At the r²SCAN level, a Cd dopant on an In site complexed with a vacant P site in zinc-blende InP (space group F-43m) (in the q = +2 charge state) shows a mean Bader charge on 3 P atoms at 3.1 Å from the defect centre of -0.81 e, a mean Bader charge on 3 In atoms at 3.9 Å from the defect centre of 0.76 e, a mean Bader charge on 3 In atoms at 4.3 Å from the defect centre of 0.83 e, a mean Bader charge on 2 P atoms at 4.5 Å from the defect centre of -0.80 e, a mean Bader charge on 3 In atoms at 5.1 Å from the defect centre of 0.82 e and a mean Bader charge on 3 P atoms at 5.5 Å from the defect centre of -0.81 e.
At the optB88-vdW//rev-vdW-DF2 level, the dissociation step *Al(CH3)3F → *Al(CH3)2F + *CH3 on the (111) facet of Pt (remark: the same calculation in rev-vdW-DF2 missed its lab check; a bond is so stretched that an adsorbate may be little more than its pieces) shows a forward activation barrier from the adsorbed reactant of 0.16 eV.
According to r²SCAN, an In atom (bonded to 4 O and 1 H; to 5 O without the defect; 1.85 Å from the defect) at interstitial H (charge -1; as H on metal; nearest metals Zn at 1.7 Å, In at 1.9 Å, Zn at 2.8 Å, Zn at 3.0 Å and Zn at 3.4 Å) in amorphous In-Zn oxide (In:Zn = 2:1) (remark: such values missed their lab check, which had only other elements; a learned potential made the glass; usually not the lowest form at this charge; includes a lasting rearrangement of the glass) has a C_Q (e²qQ/h) of ¹¹⁵In of 197 MHz and an asymmetry parameter of the nuclear quadrupole interaction of 0.88.
At the r2SCAN+rVV10 level, an individual Zn atom on the (100) surface of Al (remark: this method missed its lab check on metal adatoms) shows an energy change on adsorbing an isolated atom on the surface (negative if bound) of -1.445 eV.